First-principles data

[r2SCAN+rVV10] TlAlSnTe3 (Cmcm): 5p orbital population per Sn atom (occupied states) = 1.9, 5s orbital population per Te atom (occupied states) = 1.7, occupied Te 5s band centre relative to the VBM = -11.53 eV, 5p orbital population per Te atom (occupied states) = 4.3, occupied Te 5p band centre relative to the VBM = -3.06 eV
[DFT-r2SCAN] CrCo2Zn (P4/mmm, tetragonal): PDOS(E_F) of chromium 3d orbitals per eV per atom of Cr = 0.88, PDOS(E_F) of cobalt 3d orbitals per eV per atom of Co = 0.54, PDOS(E_F) of zinc 3d orbitals per eV per atom of Zn = 0.021
[r2SCAN+rVV10] C6H6N4 (P21/c): stiffness coefficient c44 = 14.1 GPa, stiffness coefficient c55 = 19.4 GPa, stiffness coefficient c66 = 14.7 GPa, stiffness coefficient c15 = 18.8 GPa, stiffness coefficient c25 = 10.1 GPa, stiffness coefficient c35 = 15.0 GPa
[DFT-r2SCAN] YHf2Zn9 (R-3m, rhombohedral): formation energy = -0.3 eV/atom
[r2SCAN+rVV10] Ba6TlSb2I3 (C2/m, monoclinic), Sb-121 Moessbauer spectrometry: isomeric shift of Sb referred to InSb = 1.11 mm/s, Sb quadrupole coupling constant = -1.88 mm/s, principal EFG component V_zz at the Sb site = 4.28 ×10²¹ V/m², Sb quadrupolar asymmetry parameter η_Q = 0.51
[DFT-r2SCAN] LaNi2In3 (P6/mmm, hexagonal): d_NN(Ni–In) = 2.69 Å, d_NN(La–Ni) = 3.08 Å
[DFT-r2SCAN] BaNiRhGe2 (I-4m2, tetragonal): 4s orbital population per Ge atom (occupied states) = 1.6, centre of gravity of the occupied Ge 4s states with respect to the Fermi energy = -8.96 eV, 4p orbital population per Ge atom (occupied states) = 3.2, centre of gravity of the occupied Ge 4p states with respect to the Fermi energy = -3.16 eV
[GW (G₀W₀@r2SCAN)] ScSeS (P-1, triclinic): calculated E_g (direct) = 2.17 eV, Z(VBM) = 0.76, Z factor at the conduction band edge = 0.75, calculated energy gap including spin-orbit interaction = 2.15 eV, calculated E_g^dir (with SOC) = 2.16 eV
[r2SCAN+rVV10] Na3Sr3GaP4 (P63mc, hexagonal): principal EFG component V_zz at the Na site = 1.18 ×10²¹ V/m², Na quadrupolar asymmetry parameter η_Q = 0.82, absolute value of the nuclear quadrupole coupling constant of sodium = 2.97 MHz, highest zero-field quadrupole resonance frequency of the Na nuclei = 1.64 MHz, principal EFG component V_zz at the Sr site = -3.18 ×10²¹ V/m², Sr quadrupolar asymmetry parameter η_Q = 0.92
[DFT-r2SCAN] VGaAl (Cmmm, orthorhombic): L* (CIELAB colour) = 76, CIELAB red-green coordinate a* = 2, CIE b* = -2, chroma in the CIE L*a*b* colour space = 3
[DFT-r2SCAN] Ce2CmN3 (Immm): formation energy = -1.7 eV/atom
[DFT-HSE06] potassium tricyanomethide (KC4N3) (P-1, triclinic): calculated E_g (direct) = 5.11 eV, calculated energy gap including spin-orbit interaction = 5.10 eV